Simulation summary

compound; space group; case; method; remark; result
tetragonal Cr1 Cs2 F5; P4/mmm; -; DFT (PBEsol); -; largest spin moment on one atom 2.768 μB
Ag3Ni4Si; P4/mmm; at 9 GPa; GAM; doubtful: the average over energy may be far from the value at the Fermi level itself, and can even change the other way; density of states within about 0.2 eV of the Fermi level 0.838 states/eV per atom
Cu2CdSiSe4; I-42m; -; PBE0; -; computed band gap 2.2 eV
PtAg3Cu4; Pmm2; +1.5% biaxial strain in the (010) plane; SevenNet-0 (machine-learned potential); -; volume 15 Å³ per atom
tetragonal Cu2 Ta1; I4/mmm; -; EAM (force field); without LO-TO splitting; top optical phonon 232 cm⁻¹
Zr4AgIn3; P4/mmm; -; optPBE-vdW; -; volume 22 Å³ per atom
orthorhombic C2 Fe1 Sc1; Amm2; +1.6% (001) biaxial strain, out-of-plane dimension fixed; HISS; -; net moment 0.5 μB per atom
beta-USi2; P6/mmm; -; r2SCAN meta-GGA; doubtful: the cell isn't fully relaxed; "density of states within about 0.2 eV of the Fermi level 1.193 states/eV per atom; mean Fermi velocity 2.143 10⁵ m/s; spin polarisation near the Fermi level 56.43 %; largest spin moment on one atom 2.010 μB"